First-principles data

Within DD-PBE0 on HSE06 geometries, a complex of substitutional N and substitutional N (NC–NC) in C [No. 227] (charge +1, spin 1/2, about D3d symmetry, nucleus: C with 4 C at 1.53 to 1.55 Å, 2.51 Å from the atom with the most spin, mean of 12 alike) is found to have a ¹³C isotropic hyperfine parameter a_iso of 4.28 MHz, a dipolar part of the ¹³C hyperfine interaction, (A∥ − A_iso)/2 of 0.87 MHz and an atomic spin population (Voronoi partitioning) of 0.004 electrons.

Interstitial Ru in 4H-SiC [P63mc] (4H polytype, charge +1, spin 1/2, about Cs symmetry, nucleus: C with 4 Si at 1.84 to 2.02 Å and 1 Ru at 2.21 Å, 2.21 Å from the atom with the most spin) was studied in DD-PBE0 on HSE06 geometries, where its ¹³C isotropic hyperfine parameter a_iso equals 12.9 MHz, its dipolar part of the ¹³C hyperfine interaction, (A∥ − A_iso)/2 equals 3.12 MHz and its atomic spin population (Voronoi partitioning) equals 0.031 electrons.